compound; case; functional; remark; result
dried a-SiO2 with strained, exposed Si atoms and 1.4 free OH groups per nm²; C atom (bonded to 4 C) of intact adsorbed tBuCOOH, coverage 0.69 per nm²; PBEsol ΔSCF on r²SCAN+rVV10 geometries; "not checked against measurements; one small patch, and a learned potential made the glass; the surface is metastable, as it has a lower form; at best metastable, as a reacted form is lower"; core-level C 1s binding-energy shift (relative to C bonded to 4 C in gaseous tBuCOOH) 0.67 eV
bare Si(100), with buckled dimers (p(2×2)); "C atom (bonded to 2 H, C and Ga; C-C 1.53 Å, C-Ga 2.00 Å; one of 2 alike) of intact adsorbed GaEt3, coverage 0.85 per nm²"; PBEsol ΔSCF on r²SCAN+rVV10 geometries; "not checked against measurements; at best metastable, as a reacted form is lower"; core-level C 1s binding-energy shift (relative to C bonded to 2 H, C and Ga in gaseous GaEt3) -1.44 eV
Ru(0001), with a quarter layer of O in hcp hollows (2×2); C atom (bonded to H, C and S, and to O of the surface) of intact adsorbed thiophene, coverage 0.99 per nm²; RPBE ΔSCF on r²SCAN+rVV10 geometries; "not checked against measurements; partly dissociated, with a bond stretched by over 18%; a bond of the surface opens"; core-level C 1s binding-energy shift (relative to C bonded to H, C and S in gaseous thiophene, after adding the adsorbate-free surface's work function) 0.02 eV
amorphous HfO2 with a surface OH density of 6.7 nm⁻²; C atom (bonded to 3 H and C) of intact adsorbed butanal, coverage 0.84 per nm²; PBEsol ΔSCF on r²SCAN+rVV10 geometries; "not checked against measurements; one small patch, and a learned potential made the glass; a bond of the surface opens"; core-level C 1s binding-energy shift (relative to C bonded to 3 H and C in gaseous butanal) -1.19 eV
hydroxylated α-Al2O3(0001), with 15.3 bridging OH per nm²; "C atom (in C3H8AlO2; bonded to 3 H and C; one of 2 alike) of the adsorbed product of the step O-AlMe(OiPr)* + H2O → O-Al(OH)(OiPr)* + CH4 (earlier: AlMe2(OiPr) monomer binds at O-H and loses Me as CH4), coverage 0.73 per nm²"; PBEsol ΔSCF on r²SCAN+rVV10 geometries; "not checked against measurements; the product may have lower forms"; core-level C 1s binding-energy shift (relative to C bonded to 3 H and C in gaseous AlMe2(OiPr)) -1.30 eV
clean Mo(110); "C atom (in CH3Ga; bonded to 3 H and Ga) of reacted GaMe3 (split into CH3Ga (on Mo) and 2 × CH3 (on Mo)), coverage 0.89 per nm²"; r²SCAN ΔSCF on r²SCAN+rVV10 geometries; "not checked against measurements; other products may be lower"; "core-level C 1s binding-energy shift (relative to C bonded to 3 H and Ga in gaseous GaMe3, after adding the adsorbate-free surface's work function) -1.35 eV; initial-state part of the C 1s shift (relative to C bonded to 3 H and Ga in gaseous GaMe3, after adding the adsorbate-free surface's work function) 0.88 eV; final-state (screening) part of the C 1s shift (relative to C bonded to 3 H and Ga in gaseous GaMe3, after adding the adsorbate-free surface's work function) -2.23 eV"
TiN(100) (clean surface); C atom (bonded to H, 2 C and Ru, and to Ti of the surface) of intact adsorbed (benzene)(1,3-cyclohexadiene)ruthenium, coverage 0.86 per nm²; PBEsol ΔSCF on r²SCAN+rVV10 geometries; "not checked against measurements; partly dissociated, with a bond stretched by over 18%"; core-level C 1s binding-energy shift (relative to C bonded to H, 2 C and Ru in gaseous Ru(C6H6)(chd), 1.42, 1.43 and 2.13 Å from its heavy neighbours, after adding the adsorbate-free surface's work function) -1.92 eV